{"formula": "interstitially incorporated Rh in amorphous Y2Si2O7", "case": "Fermi energy at midgap", "xc": "PBEsol on r2SCAN geometries", "remark": "not checked against measurements; a learned potential made the glass", "stable charge state q [e]": 1}
{"formula": "SiC", "sg": "P63mc", "case": "N on Si's site at the Si core of the basal 30° Shockley partial, 4H polytype, Burgers vector 1/3⟨1-100⟩, line along ⟨11-20⟩, glide plane (0001), core structure: glide set, with its core atoms paired along the line, one defect per 12.3 Å of line", "xc": "HSE06 on r2SCAN geometries", "remark": "not checked against measurements", "ground-state charge of the core-segregated defect with EF at the middle of the band gap [e]": 0.00, "thermodynamically stable defect charge state in bulk, midgap Fermi level [e]": 1, "Fermi level above the bulk VBM at which the defect at the core changes between charge states +1 and 0 [eV]": 1.46, "Fermi level above the bulk VBM at which the defect at the core changes between charge states 0 and -1 [eV]": 1.99, "charge transition level ε(+1/0) in the bulk, relative to the VBM [eV]": 1.83, "charge transition level ε(0/-1) in the bulk, relative to the VBM [eV]": 2.13}
{"formula": "interstitially incorporated Ge in amorphous ZrO2", "case": "Fermi energy at midgap", "xc": "r2SCAN", "remark": "not checked against measurements; a learned potential made the glass", "stable charge state q [e]": 4}
{"formula": "interstitial iridium impurity in amorphous hydrogenated silicon-rich nitride (SiN:H, 13% H)", "case": "Fermi energy at midgap", "xc": "PBEsol on r2SCAN geometries", "remark": "not checked against measurements; the glass is a bond-switching model; no lower charge was tried", "stable charge state q [e]": -1}
{"formula": "interstitially incorporated Ta in amorphous Si2N2O", "case": "Fermi energy at midgap", "xc": "DD-PBE0 on r2SCAN geometries", "remark": "not checked against measurements; a learned potential made the glass; the guest binds to a flaw of the glass in some cells", "stable charge state q [e]": 1}
{"formula": "added Sc atom in hydrogenated amorphous silicon carbide with 42% H (SiC:H)", "case": "Fermi energy at midgap", "xc": "HSE06 on r2SCAN geometries", "remark": "not checked against measurements; the glass is a bond-switching model; no lower charge was tried; charge or spin leaves the guest in some cells", "stable charge state q [e]": 0.00}
{"formula": "Si", "sg": "Fd-3m", "case": "S dopant on the Si lattice site at the Shockley partial with 90° between its line and Burgers vector, Burgers vector 1/6⟨112⟩, line along ⟨110⟩, glide plane (111), core structure: glide set, with the single-period reconstruction, one defect per 15.4 Å of line", "xc": "HSE06 on r2SCAN geometries", "remark": "not checked against measurements", "ground-state charge of the core-segregated defect with EF at the middle of the band gap [e]": 0.00, "thermodynamically stable defect charge state in bulk, midgap Fermi level [e]": 1, "Fermi level above the bulk VBM at which the defect at the core changes between charge states +1 and 0 [eV]": 0.41, "charge transition level ε(+2/+1) in the bulk, relative to the VBM [eV]": 0.55, "charge transition level ε(+1/0) in the bulk, relative to the VBM [eV]": 0.92}
{"formula": "interstitially incorporated Fe in amorphous HfO2", "case": "Fermi energy at midgap", "xc": "PBEsol on r2SCAN geometries", "remark": "not checked against measurements; a learned potential made the glass; this method may prefer other sites", "stable charge state q [e]": 2}